Compound	System	Method	Remark	Binding energy of occupied level 11 counted down from the HOMO, degenerate levels counted once [eV]	Binding energy of occupied level 12 counted down from the HOMO, degenerate levels counted once [eV]	Binding energy of occupied level 13 counted down from the HOMO, degenerate levels counted once [eV]	Binding energy of occupied level 14 counted down from the HOMO, degenerate levels counted once [eV]	Binding energy of occupied level 15 counted down from the HOMO, degenerate levels counted once [eV]	Binding energy of occupied level 16 counted down from the HOMO, degenerate levels counted once [eV]
gaseous C2F5COF	name: pentafluoropropionyl fluoride	G0W0@ωB97X-D3(BJ)//ωB97X-D3(BJ)	not checked against measurements	20.6	21.6	21.8	22.8	24.4	26.9